First-principles data

Task: estimate the LAK on r²SCAN geometries result for a Zn atom (bonded to 5 O; to 4 O without the defect; 4.00 Å from the defect) at interstitial H (charge -1; as H on metal; nearest metals Zn at 1.8 Å, In at 2.0 Å, Ga at 2.8 Å, Ga at 3.1 Å and In at 3.2 Å) in amorphous InGaZnO4 (remark: such values missed their lab check; a learned potential made the glass; usually not the lowest form at this charge).
Answer: ⁶⁷Zn C_Q -22.1 MHz

Q: What does r2SCAN give for a Zn atom (bonded to 4 O at 1.87 to 2.10 Å) in amorphous In-Zn oxide (In:Zn = 1:3) (defect-free, quenched sample 2) (remark: such values missed their lab check; a learned potential made the glass)?
A: The ⁶⁷Zn C_Q is -26.3 MHz and the EFG asymmetry parameter η is 0.85.

Task: estimate the r2SCAN result for a Zn atom (bonded to 4 O; 3.36 Å from the defect) at interstitial H (charge -1; as H on metal; nearest metals Zn at 1.6 Å, In at 2.1 Å, Zn at 2.6 Å, Zn at 3.2 Å and Zn at 3.2 Å) in amorphous In-Zn mixed oxide with a molar In-to-Zn ratio of 1:5 (remark: such values missed their lab check; a learned potential made the glass; usually not the lowest form at this charge).
Answer: ⁶⁷Zn C_Q -13.6 MHz and EFG asymmetry parameter η 0.69

Q: What does HSE06 on r²SCAN geometries give for a Zn atom (bonded to 4 O at 1.94 to 2.10 Å) in amorphous In-Ga-Zn oxide (In:Ga:Zn = 1:3:2) (defect-free, quenched sample 4) (remark: such values missed their lab check; a learned potential made the glass)?
A: The ⁶⁷Zn C_Q is 17.1 MHz.

Task: estimate the LAK on r²SCAN geometries result for a Zn atom (bonded to 3 O; 3.29 Å from the defect) at an O vacancy holding two H (charge +2; as one H on metal and a hydroxyl; the missing O was bonded to 2 In and 2 Zn; nearest metals Zn at 2.0 Å, In at 2.1 Å, In at 2.6 Å, Zn at 3.0 Å and Zn at 3.0 Å) in amorphous In-Zn mixed oxide with a molar In-to-Zn ratio of 1:2 (remark: such values missed their lab check; a learned potential made the glass).
Answer: ⁶⁷Zn C_Q 54.2 MHz

Task: estimate the HSE06 on r²SCAN geometries result for a Zn atom (bonded to 4 O at 1.89 to 2.00 Å) in amorphous indium gallium zinc oxide with an atomic ratio of In:Ga:Zn = 1:1:2 (defect-free, quenched sample 3) (remark: such values missed their lab check; a learned potential made the glass; the sign means little, as η is near 1).
Answer: ⁶⁷Zn C_Q 15.3 MHz

Task: estimate the HSE06 on r²SCAN geometries result for a Zn atom (bonded to 4 O at 1.91 to 2.13 Å) in amorphous In-Ga-Zn oxide (In:Ga:Zn = 10:1:1) (defect-free, quenched sample 1) (remark: such values missed their lab check; a learned potential made the glass).
Answer: ⁶⁷Zn C_Q 29.0 MHz

Q: What does r2SCAN give for a Zn atom (bonded to 4 O at 1.92 to 2.12 Å) in amorphous In-Zn mixed oxide with a molar In-to-Zn ratio of 1:1 (defect-free, quenched sample 2) (remark: such values missed their lab check; a learned potential made the glass)?
A: The ⁶⁷Zn C_Q is 21.1 MHz and the EFG asymmetry parameter η is 0.66.